DFT results

crystal; system; method; remark; result
amorphous Si3N4 surface with 4.3 NH2 nm⁻² and 4.3 NH nm⁻²; "bis(ethylcyclopentadienyl)ruthenium adsorbed on a full inhibitor layer of trichloro(propyl)silane (bound by Si(nPr)Cl3 + H* → SiC3H7Cl2* + HCl; 2.6 per nm²), in-plane cell area 1.16 nm², pressure of the gas 10 Pa"; transition-state theory on ωB97M-V//r2SCAN+rVV10; "not checked against measurements; one patch of a glass that a learned potential made; the slab has a lower form; with estimated vibrations"; lg θ_eq for molecular adsorption at 250 °C, with no reactions considered -5.4
amorphous SiO2 with 4.1×10¹⁴ OH/cm²; "(cyclopentadienyl)tris(dimethylamido)hafnium adsorbed on a full inhibitor layer of butylphosphonic acid (bound by BuPO3H2 + OH* → PC4H10O3* + H2O; 3.4 per nm²), less one molecule per cell,, in-plane cell area 1.45 nm², pressure of the gas 10 Pa"; transition-state theory on r2SCAN+rVV10; "not checked against measurements; one patch of a glass that a learned potential made; the slab has a lower form; with estimated vibrations"; lg θ_eq for molecular adsorption at 250 °C, with no reactions considered -6.2
bare TiN(100) surface; "WF6 adsorbed on a full inhibitor layer of acetylacetone (enol) (bound by Hacac → C5H7O2* + ½ H2; 3.4 per nm²), in-plane cell area 1.78 nm², pressure of the gas 10 Pa"; transition-state theory on rev-vdW-DF2//r2SCAN+rVV10; "not checked against measurements; each molecule is taken to wait as the bound ion; its electronic state is in doubt; the adsorbed precursor is ionized, so this holds only at about one per cell; with estimated vibrations"; lg θ_eq for molecular adsorption at 400 °C, with no reactions considered -4.8
amorphous Al2O3 with 7.2×10¹⁴ OH/cm²; "Mo(CO)6 adsorbed on a full inhibitor layer of acetic acid (bound by AcOH + OH* → C2H3O2* + H2O; 5.4 per nm²), less one molecule per cell,, in-plane cell area 1.11 nm², pressure of the gas 10 Pa"; transition-state theory on r2SCAN+rVV10; "not checked against measurements; one patch of a glass that a learned potential made; the reference layer relaxed to a lower form; the slab has a lower form; with estimated vibrations"; lg θ_eq for molecular adsorption at 250 °C, with no reactions considered -6.2
m-HfO2(-111) with surface hydroxyls present as bridging OH (2.3 nm⁻²) and terminal OH (2.3 nm⁻²); aniline adsorbed, in-plane cell area 1.31 nm², pressure of the gas 10 Pa; transition-state theory on rev-vdW-DF2//r2SCAN+rVV10; not checked against measurements; lg θ_eq for molecular adsorption at 250 °C, with no reactions considered -0.8
bare W(110); "(cyclopentadienyl)trimethoxohafnium adsorbed on a full inhibitor layer of acetic acid (bound by AcOH → C2H3O2* + ½ H2; 7.4 per nm²), 1.48 nm² cell, gas at 10 Pa"; transition-state theory on rev-vdW-DF2//r2SCAN+rVV10; "not checked against measurements; with estimated vibrations"; lg θ_eq for molecular adsorption at 250 °C, with no reactions considered -10.8
bare Ru(0001); "H2O adsorbed on a full inhibitor layer of hexamethyldisilazane (bound by SiMe3(NHSiMe3) → Si2C6H18N* + ½ H2; 1.9 per nm²), 1.57 nm² cell, gas at 10 Pa"; transition-state theory on rev-vdW-DF2//r2SCAN+rVV10; r2SCAN+rVV10 missed its lab check on layers' densities and losses; lg θ_eq for molecular adsorption at 250 °C, with no reactions considered -8.5
bare Mo(110) slab; "bis(ethylbenzene)molybdenum adsorbed on a full inhibitor layer of butanal (bound by butanal → C4H7O* + ½ H2; 5.9 per nm²), less one molecule per cell,, in-plane cell area 1.54 nm², pressure of the gas 10 Pa"; transition-state theory on r2SCAN+rVV10; "not checked against measurements; with estimated vibrations"; lg θ_eq for molecular adsorption at 250 °C, with no reactions considered -8.8